{"compound": "CaNi2PdZn2", "space_group": "P-3m1", "method": "HSE03", "remark": "without LO-TO splitting", "highest phonon wavenumber at q = 0 (without LO–TO splitting) [cm-1]": 232}
{"compound": "SrYAl4", "space_group": "F-43m", "system": "-0.5% biaxial strain in the (110) plane", "method": "PET-OMAD-S (machine-learned potential)", "remark": "without LO-TO splitting", "highest phonon wavenumber at q = 0 (without LO–TO splitting) [cm-1]": 344}
{"compound": "K2ScH5", "space_group": "P4/mmm", "method": "vdW-DF3-opt1", "remark": "without LO-TO splitting", "highest phonon wavenumber at q = 0 (without LO–TO splitting) [cm-1]": 1660}
{"compound": "CsAgCl2", "space_group": "R-3m", "method": "r2SCAN", "remark": "without LO-TO splitting", "highest phonon wavenumber at q = 0 (without LO–TO splitting) [cm-1]": 323}
{"compound": "eta-AuSn4", "space_group": "Ccce", "method": "HSE06", "remark": "without LO-TO splitting", "highest phonon wavenumber at q = 0 (without LO–TO splitting) [cm-1]": 142}
{"compound": "CuAuSn", "space_group": "F-43m", "method": "SevenNet-0 (machine-learned potential)", "remark": "without LO-TO splitting", "highest phonon wavenumber at q = 0 (without LO–TO splitting) [cm-1]": 132}
{"compound": "BSi2As", "space_group": "I-42d", "system": "at 4.5 GPa", "method": "vdW-DF3-opt2", "remark": "without LO-TO splitting", "highest phonon wavenumber at q = 0 (without LO–TO splitting) [cm-1]": 768}
{"compound": "TiNi5", "space_group": "Cmmm", "system": "-1% uniaxial strain along [001]", "method": "HSE06", "remark": "without LO-TO splitting", "highest phonon wavenumber at q = 0 (without LO–TO splitting) [cm-1]": 277}